{"formula": "Fe3GaO6", "sg": "Pna21", "xc": "HSE06 hybrid DFT", "heat of formation [eV per atom]": -1.80}
{"formula": "Mg2Fe2Se5", "sg": "C2", "xc": "r2SCAN+rVV10", "heat of formation [eV per atom]": -0.69}
{"formula": "MoMn3AlAs4", "sg": "Cm", "xc": "r2SCAN+rVV10", "heat of formation [eV per atom]": -0.23}
{"formula": "ThC (thorium monocarbide)", "sg": "C2/m", "case": "spin-unpolarized", "xc": "r2SCAN meta-GGA", "heat of formation [eV per atom]": -0.41, "experiment": "ThC (Fm-3m): formation enthalpy -29.6 kcal/mol (298.15 K, combustion calorimetry)"}
{"formula": "Mo2Mn2C", "sg": "Fd-3m", "xc": "r2SCAN meta-GGA", "heat of formation [eV per atom]": 0.04}
{"formula": "Sr4ON2", "sg": "Pnma", "xc": "r2SCAN meta-GGA", "heat of formation [eV per atom]": -1.22}
{"formula": "KInSe2", "sg": "C2/c", "xc": "r2SCAN+rVV10", "heat of formation [eV per atom]": -1.10}
{"formula": "Ta2V6Ru16ZnGe7", "sg": "Fm-3m", "xc": "r2SCAN meta-GGA", "heat of formation [eV per atom]": -0.43}
{"formula": "CaMg3Nb5", "sg": "Pmma", "xc": "r2SCAN meta-GGA", "heat of formation [eV per atom]": 0.02}
{"formula": "In2GeS5", "sg": "C2/m", "xc": "r2SCAN meta-GGA", "heat of formation [eV per atom]": -0.61}
{"formula": "InGaSb4", "sg": "P-3m1", "xc": "r2SCAN+rVV10", "heat of formation [eV per atom]": 0.03}
{"formula": "Y2ZnAs2Se", "sg": "P63mc", "xc": "r2SCAN+rVV10", "heat of formation [eV per atom]": -1.48}
{"formula": "SrW3", "sg": "Immm", "xc": "r2SCAN meta-GGA", "heat of formation [eV per atom]": 0.17}
{"formula": "In2Ga3N5", "sg": "Pna21", "xc": "r2SCAN meta-GGA", "heat of formation [eV per atom]": -0.41}
{"formula": "CaW4O12", "sg": "Im-3m", "xc": "r2SCAN meta-GGA", "heat of formation [eV per atom]": -2.48}
{"formula": "Bi2NiHfO6", "sg": "P21/c", "xc": "HSE06+D3", "heat of formation [eV per atom]": -1.97}
{"formula": "CaCdVO3Te", "sg": "P21", "xc": "r2SCAN+rVV10", "heat of formation [eV per atom]": -2.26}
{"formula": "AlGe5Bi2", "sg": "Pm", "xc": "r2SCAN+rVV10", "heat of formation [eV per atom]": 0.05}
{"formula": "Fe2SBr2", "sg": "Fmm2", "xc": "r2SCAN meta-GGA", "heat of formation [eV per atom]": -0.63}
{"formula": "Al2GeTe", "sg": "I-42d", "xc": "r2SCAN+rVV10", "heat of formation [eV per atom]": -0.25}
{"formula": "NiGa3O3", "sg": "P321", "xc": "r2SCAN meta-GGA", "heat of formation [eV per atom]": -1.50}
{"formula": "In12P10S3", "sg": "R3", "xc": "r2SCAN+rVV10", "heat of formation [eV per atom]": -0.41}
{"formula": "AgCo2O4", "sg": "Pmmn", "xc": "r2SCAN+U", "heat of formation [eV per atom]": -0.88}
{"formula": "MgNpRuO6", "sg": "Pmmn", "xc": "r2SCAN meta-GGA", "heat of formation [eV per atom]": -2.41}
{"formula": "SrZnTe2", "sg": "P21/m", "xc": "r2SCAN meta-GGA", "heat of formation [eV per atom]": -1.25}
{"formula": "TaSb7Se13", "sg": "R3m", "xc": "r2SCAN+rVV10", "heat of formation [eV per atom]": -0.27}
{"formula": "Mn2Rh2S5", "sg": "Pca21", "xc": "r2SCAN+rVV10", "heat of formation [eV per atom]": -0.82}
{"formula": "Sc3TiMnP5", "sg": "P4/nmm", "xc": "r2SCAN+rVV10", "heat of formation [eV per atom]": -1.29}
{"formula": "Ca2Sc2O5", "sg": "Pnnm", "xc": "r2SCAN meta-GGA", "heat of formation [eV per atom]": -3.56}
{"formula": "Ti2GeO2", "sg": "Pmmn", "xc": "r2SCAN meta-GGA", "heat of formation [eV per atom]": -2.22}
{"formula": "BaFeZnP2", "sg": "P4/nmm", "xc": "r2SCAN meta-GGA", "heat of formation [eV per atom]": -0.82}
{"formula": "Cu2Se3", "sg": "P-1", "xc": "r2SCAN+rVV10", "heat of formation [eV per atom]": -0.11}